- wurtzite AlN, Hf(Al)–Zn(Al) pair, charge state 0: DFT (r2SCAN) Bader charge of one N atom 1.3 Å from the defect center -2.03 e, Bader charge of one N atom 2.2 Å from the defect center -2.21 e, average partial charge from Bader analysis of 2 nitrogen atoms 2.5 Å away from the defect center -2.25 e, average partial charge from Bader analysis of 2 nitrogen atoms 3.2 Å away from the defect center -2.21 e, Bader charge of one N atom 3.4 Å from the defect center -2.25 e, average partial charge from Bader analysis of 2 aluminum atoms 3.9 Å away from the defect center 2.42 e
- bare (0001) face of beta-Si3N4, N atom (bonded to 2 C and Sn; N-C 1.37 to 1.46 Å, N-Sn 2.10 Å) of intact adsorbed Sn(NMe2)4, adsorbed at a surface density of 0.67 × 10¹⁴ per cm²: r²SCAN on r²SCAN+rVV10 geometries (remark: the surface is metastable, as it has a lower form) atoms-in-molecules (AIM) charge on N in the ground state -1.32 e, net Bader charge of the core-ionized nitrogen atom, core-hole charge included -1.22 e, gain in QTAIM electron population of the adsorbate due to the core hole (exaggerates the charge transfer) 0.28